Computed values

## cubic magnesium telluride (MgTe) (Fm-3m, #225)
DFT-PBEsol results
relative energy vs. the wurtzite polymorph: -2.46 meV/atom

## Ba2ZrTiO6 (P4/mmm), +2.4% uniaxial strain along [001]
DFT-PBEsol results
strain energy: 6.151 meV/atom
tension-positive uniaxial stress: 5.929 GPa

## hexagonal yttrium scandium aluminum oxide (Y2ScAlO6) (P-6m2, #187), at a pressure of 6 GPa
DFT-PBEsol results
hole eff. mass (directional harmonic avg.): 1.365 m0

## Fe3Ir6GeSi2 (P-3m1)
DFT-PBEsol results
cell volume per atom: 13 Å³/atom